Q: What does rev-vdW-DF2 give for a rhombohedral-stacked MoS2 bilayer in the AbA BcB configuration (out-of-plane pressure of 1 GPa, stacking labeled bottom to top, anions in uppercase) (remark: not checked against measurements)?
A: The Ev vs. top-surface vacuum level is -5.660 eV and the E_CBM − E_vac (top side) is -4.495 eV.

Q: What does rev-vdW-DF2 with spin-orbit coupling give for an antiparallel bilayer of HfSe2 on GaSe in AbbA CbA stacking (sites lettered from the bottom, anions in capitals, strained to a common lattice) (remark: not checked against measurements)?
A: The VB edge position at Γ relative to E_vac on the upper side is -5.561 eV, the layer-projected weight of the valence band maximum (VBM) on layer 1 from the bottom is 0.00 %, the layer-projected weight of the valence band maximum (VBM) on layer 2 from the bottom is 100 %, the EC(M) − E_vac,top is -5.178 eV, the layer 1 character of the conduction-band minimum (bottom layer = 1) is 2 % and the layer 2 character of the conduction-band minimum (bottom layer = 1) is 98 %.

Task: estimate the HSE06 on r2SCAN+rVV10 geometries result for an antiparallel-stacked PtS2 bilayer in the AbC AcB configuration (with -2% biaxial strain applied, stacking notation starts at the bottom, capitals mark anions) (remark: not checked against measurements).
Answer: valence-band maximum (VBM) energy referenced to the upper vacuum level, at a fraction 0.26 of the path from Γ to K -6.480 eV, layer-projected weight of the valence band maximum (VBM) on layer 1 from the bottom 54 %, layer-projected weight of the valence band maximum (VBM) on layer 2 from the bottom 46 %, conduction-band minimum (CBM) located 0.71 of the way from Γ to K, measured from the upper-surface vacuum level -4.417 eV, layer 1 character of the conduction-band minimum (bottom layer = 1) 29 % and layer 2 character of the conduction-band minimum (bottom layer = 1) 71 %

Task: estimate the rev-vdW-DF2 with spin-orbit coupling result for an antiparallel bilayer of CdI2-type ZnCl2 on H-MoTe2 in AbA CbA stacking (sites lettered from the bottom, anions in capitals, strained to a common lattice) (remark: not checked against measurements).
Answer: valence band maximum at the K point with respect to the top-surface vacuum level -4.836 eV, layer-projected weight of the valence band maximum (VBM) on layer 1 from the bottom 100 %, layer-projected weight of the valence band maximum (VBM) on layer 2 from the bottom 0.00 %, K-valley conduction band edge Ec relative to the vacuum level on the upper side -3.852 eV, layer 1 character of the conduction-band minimum (bottom layer = 1) 100 % and layer 2 character of the conduction-band minimum (bottom layer = 1) 0.00 %